{"formula": "initially clean Cu(110) surface with Br at a coverage of 11.2 × 10¹⁴ cm⁻²", "case": "recoil ejection of Br from the surface, 4.446 eV primary knock-on atom Br in the topmost position, 2 Br–Cu bonds to the slab, directed along the normal toward vacuum, 0.72 nm² cell, 0 K, one simulation", "xc": "r²SCAN molecular dynamics", "kinetic energy of the Br along the normal (at 16.46 fs) [eV]": 3.91, "kinetic energy of the Br along the normal (at 35.04 fs) [eV]": 2.90, "kinetic energy of the Br along the normal (at 56.96 fs) [eV]": 1.96, "kinetic energy of the Br along the normal (at 78.82 fs) [eV]": 1.34, "kinetic energy of the Br along the normal (at 110.67 fs) [eV]": 0.84, "kinetic energy of the Br along the normal (at 152.52 fs) [eV]": 0.54}